GGA-PBEsol run on BaSrCuO₃ (No. 44), (0 1 0) face, 4.0 Å thick layer finished: average nearest-neighbour interatomic distance = 2.089 angstrom, film thickness measured between the outermost atomic centers = 2.890 angstrom, minimum distance between any two atoms = 1.860 angstrom
GGA-PBEsol run on Mn2Fe3 (C2/m), (001) surface, 13.3 Å film finished: average nearest-neighbour interatomic distance = 2.387 angstrom, film thickness measured between the outermost atomic centers = 12.42 angstrom, minimum distance between any two atoms = 2.369 angstrom
GGA-PBEsol run on NiAs-type TiAs (P63/mmc), (11-20) surface, 5.4 Å film finished: average nearest-neighbour interatomic distance = 2.489 angstrom, film thickness measured between the outermost atomic centers = 3.713 angstrom, minimum distance between any two atoms = 2.463 angstrom
GGA-PBEsol run on Ta2NbGe6 (C222), (001) surface, 6.7 Å film finished: average nearest-neighbour interatomic distance = 2.644 angstrom, film thickness measured between the outermost atomic centers = 4.804 angstrom, minimum distance between any two atoms = 2.572 angstrom
GGA-PBEsol run on NbMoAs2 (P-6m2), (11-20) surface, 7.9 Å film finished: average nearest-neighbour interatomic distance = 2.513 angstrom, film thickness measured between the outermost atomic centers = 7.158 angstrom, minimum distance between any two atoms = 2.399 angstrom
GGA-PBE run on TiMoN₂ (No. 164), (10-10) face, 7.4 Å thick layer finished: average nearest-neighbour interatomic distance = 2.082 angstrom, film thickness measured between the outermost atomic centers = 6.188 angstrom, minimum distance between any two atoms = 1.989 angstrom
GGA-PBEsol run on rock-salt rubidium bromide (No. 225), (1 1 0) face, 14.5 Å thick layer finished: average nearest-neighbour interatomic distance = 3.359 angstrom, film thickness measured between the outermost atomic centers = 12.02 angstrom, minimum distance between any two atoms = 3.323 angstrom
GGA-PBEsol run on Nb₂CO₂Se (No. 4), (1 0 0) face, 5.4 Å thick layer finished: average nearest-neighbour interatomic distance = 1.970 angstrom, film thickness measured between the outermost atomic centers = 5.098 angstrom, minimum distance between any two atoms = 1.873 angstrom
GGA-PBEsol run on tin(II) sulfide (SnS) (No. 62), (0 1 0) face, 4.0 Å thick layer finished: average nearest-neighbour interatomic distance = 2.551 angstrom, film thickness measured between the outermost atomic centers = 1.947 angstrom, minimum distance between any two atoms = 2.551 angstrom
GGA-PBEsol run on wurtzite GaN (P63mc), (10-10) surface, 11.0 Å film finished: average nearest-neighbour interatomic distance = 1.892 angstrom, film thickness measured between the outermost atomic centers = 9.147 angstrom, minimum distance between any two atoms = 1.812 angstrom
PBE+D3(BJ) run on Bi₂SSeTe (No. 160), two-dimensional (2D) nanosheet, 3-layer stack finished: average nearest-neighbour interatomic distance = 2.896 angstrom, vertical height h between the lowest and highest atoms = 26.26 angstrom, average spacing between adjacent layers = 9.552 angstrom
GGA-PBE run on NbPdSi (No. 62), (0 0 1) face, 15.0 Å thick layer finished: average nearest-neighbour interatomic distance = 2.524 angstrom, film thickness measured between the outermost atomic centers = 13.42 angstrom, minimum distance between any two atoms = 2.429 angstrom
GGA-PBEsol run on Ti₃ZrSe₇Te, two-dimensional (2D) nanosheet finished: average nearest-neighbour interatomic distance = 2.558 angstrom, vertical height h between the lowest and highest atoms = 3.493 angstrom, lattice parameter a = 3.536 angstrom, lattice parameter b = 12.37 angstrom, mean bond length at the Ti site for 6-fold coordination = 2.557 angstrom
GGA-PBEsol run on marcasite ruthenium diphosphide, (0 1 0) face, 11.7 Å thick layer finished: average nearest-neighbour interatomic distance = 2.240 angstrom, film thickness measured between the outermost atomic centers = 10.36 angstrom, minimum distance between any two atoms = 2.198 angstrom
GGA-PBEsol run on Ni₃Au₂ (No. 166), (10-11) face, 7.0 Å thick layer finished: average nearest-neighbour interatomic distance = 2.463 angstrom, film thickness measured between the outermost atomic centers = 6.414 angstrom, minimum distance between any two atoms = 2.315 angstrom
GGA-PBE run on K2PtF6 (P-3m1), (10-10) surface, 5.1 Å film finished: average nearest-neighbour interatomic distance = 2.146 angstrom, film thickness measured between the outermost atomic centers = 3.247 angstrom, minimum distance between any two atoms = 1.964 angstrom
GGA-PBE run on Ga₂AlAs₃ (No. 119), (1 0 0) face, 10.2 Å thick layer finished: average nearest-neighbour interatomic distance = 2.476 angstrom, film thickness measured between the outermost atomic centers = 8.632 angstrom, minimum distance between any two atoms = 2.447 angstrom
GGA-PBEsol run on niobium metal (Nb) (No. 229), (1 1 1) face, 17.9 Å thick layer finished: average nearest-neighbour interatomic distance = 2.740 angstrom, film thickness measured between the outermost atomic centers = 16.30 angstrom, minimum distance between any two atoms = 2.552 angstrom
GGA-PBEsol run on Al₂CTe (No. 160), (11-20) face, 7.2 Å thick layer finished: average nearest-neighbour interatomic distance = 2.092 angstrom, film thickness measured between the outermost atomic centers = 6.568 angstrom, minimum distance between any two atoms = 1.860 angstrom
GGA-PBEsol run on ThGe2, (001) film, about 10 Å thick, with Zr for the outermost Th finished: average nearest-neighbour interatomic distance = 2.695 angstrom, vertical height h between the lowest and highest atoms = 8.045 angstrom, distance from a substituted site to the nearest host atom in the film = 2.771 angstrom
GGA-PBEsol run on IrAl₃ (No. 12), (0 1 0) face, 8.7 Å thick layer finished: average nearest-neighbour interatomic distance = 2.575 angstrom, film thickness measured between the outermost atomic centers = 7.439 angstrom, minimum distance between any two atoms = 2.511 angstrom
GGA-PBEsol run on Fe2CoNi (Cmcm), (001) surface, 6.1 Å film finished: average nearest-neighbour interatomic distance = 2.380 angstrom, film thickness measured between the outermost atomic centers = 4.132 angstrom, minimum distance between any two atoms = 2.314 angstrom
GGA-PBE run on indium disilicate (In₂Si₂O₇) (No. 12), (1 1 0) face, 15.7 Å thick layer finished: average nearest-neighbour interatomic distance = 1.733 angstrom, film thickness measured between the outermost atomic centers = 14.84 angstrom, minimum distance between any two atoms = 1.624 angstrom
GGA-PBEsol run on Hg₂SeTe (No. 26), (1 1 0) face, 7.8 Å thick layer finished: average nearest-neighbour interatomic distance = 2.644 angstrom, film thickness measured between the outermost atomic centers = 5.823 angstrom, minimum distance between any two atoms = 2.546 angstrom